Computed values

Q: What does r²SCAN+rVV10 give for the (11-20) surface of SbAsTe2S (R3m)?
A: The surface energy is 0.44 J/m2.

Q: What does DFT-r2SCAN give for LaIr3B2 (#191)?
A: The Young's modulus is 304 GPa.

Task: estimate the DFT-r2SCAN result for CsRbPbSnBi2 (#19).
Answer: density 5.78 g/cm³, energy above competing phases 28 meV/atom and cohesive energy 2.37 eV/atom

Task: estimate the DFT-r2SCAN result for Ca6Ta7N14 (#148).
Answer: width of the clear window above the lowest plasmon 0.00 eV, width of the hyperbolic range of photon energy 0.28 eV, chroma C* 16, lightness L* 52, redness a* -6 and yellowness b* -15

Q: What does the bands' velocities (r²SCAN, with PBEsol's spin-orbit correction) give for MgHfH4 (R-3m) (spin-orbit: if heavy)?
A: The plasma energy in r2SCAN, with any correction for spin-orbit coupling is 4.83 eV.

Q: What does G0W0 from r²SCAN, with spin-orbit coupling where it matters, at 300 K give for cubic barium zirconate?
A: The density-of-states mass of the holes by G0W0 is 5.10 mₑ.

Q: What does DFT-r2SCAN give for K3MgP (#129)?
A: The volume is 43.0 Å³/atom.

Task: estimate the r²SCAN+U, with HSE06's ε∞ result for YWO4 (#65).
Answer: static permittivity 45.1

Q: What does r²SCAN+D4 give for a GaSiSe(0001) slab (#166)?
A: The ionization energy is 5.71 eV.

Q: What does DFT-HSE06 give for CdAl2O4 (R-3)?
A: The calculated least direct gap is 4.55 eV.

Task: estimate the DFT-r2SCAN result for lanthanum oxybromide (#129).
Answer: density 5.94 g/cm³, energy above competing phases -161 meV/atom and cohesive energy 6.00 eV/atom
When it is measured, the density is 6.11 g/cm³ (PbFCl type, X-ray density from lattice constants, X-ray diffraction).

Q: What does Boltzmann equation in r²SCAN+U give for BaNi7Al4Ti2O18 (P-1) (temperature: 300)?
A: The mean width of the phonons, as a share of their frequency, in r2SCAN+U at 300 K is 1.6 % and the share of the lattice thermal conductivity that is tunnelling between modes at 300 K by the Boltzmann equation in r2SCAN+U is 14.80 %.

Q: What does DFT-r2SCAN give for a LiCaCuGeS4(110) slab (#7)?
A: The surface energy is 0.39 J/m2.

Q: What does DFT-PBEsol give for a RhPdP(110) slab (#216)?
A: The surface energy is 1.33 J/m2.

Q: What does derived from AMSET without the carriers' screening of phonons (r²SCAN's bands fitted to HSE06's, with spin-orbit coupling), and from the phonons' Boltzmann equation (r²SCAN) give for dicalcium stannide (#62) (temperature: 600)?
A: The peak figure of merit with electrons at 600 K for the calculated lattice is 0.99.

Q: What does DFT-PBEsol give for YSc6Se8 (#225)?
A: The bulk modulus is 79 GPa.